First-principles data

According to DFT-r2SCAN, CaCu2Zn9 (I41/amd) has a formation energy of -0.22 eV/atom.